DFT results

r2SCAN molecular dynamics gives the recoil ejection of SiCl from the surface of surface formed when 5.1 Cl atoms per nm² are added to clean Si(100) with p(2×2) dimer buckling (whole SiCl group kicked along the outward surface normal, 3 Si–Si bonds to the surface, group's Si atom 1.94 Å below the topmost atom, 1.18 nm² cell, 0 K) (remark: this method missed its lab check on differences between elements' cohesive energies; the threshold for a recoil of one of its atoms alone could be quite different) an E$_{th}$ for recoil ejection of 9.04 eV and a recoil threshold energy normalised by the frozen-atom removal energy of 1.47.
r2SCAN molecular dynamics predicts that the recoil ejection of OH from the surface of rearranged form of amorphous SiO2 with OH (surface-normal impulse toward the vacuum on all of OH, linked to the slab by 1 O–Si bond, its O located 0.31 Å below the uppermost atom, 1.45 nm² cell at 0 K) (remark: not checked against measurements; a learned potential made the glass; the threshold for a recoil of one of its atoms alone could be quite different) has an E$_{th}$ for recoil ejection of 7.08 eV and a recoil threshold energy normalised by the frozen-atom removal energy of 1.17.
r2SCAN molecular dynamics predicts that the recoil ejection of F from the surface of initially bare TiN(100), then modified (N replaced by 3 F: 1.4 per nm²) (topmost F, bonded to 1 surface Ti atom, initial velocity along the outward normal, 0.71 nm² supercell, T = 0 K) (remark: not checked against measurements; the fragment may still share charge with the slab where its flight was stopped) has an E$_{th}$ for recoil ejection of 6.23 eV and a recoil threshold energy normalised by the frozen-atom removal energy of 1.02.
r2SCAN molecular dynamics gives the recoil ejection of SiCl3 from the surface of slab of Si$_{0.5}$Ge$_{0.5}$(100)-(2×1) with each dimer atom capped by a single H and HCl subsequently added at an areal density of 3.3 nm⁻² (surface-normal impulse toward the vacuum on all of SiCl$_{3}$, linked to the slab by 1 Si–Ge bond, its Si located 1.19 Å below the uppermost atom, 1.22 nm² cell at 0 K) (remark: not checked against measurements; the threshold for a recoil of one of its atoms alone could be quite different) an E$_{th}$ for recoil ejection of 3.97 eV and a recoil threshold energy normalised by the frozen-atom removal energy of 1.45.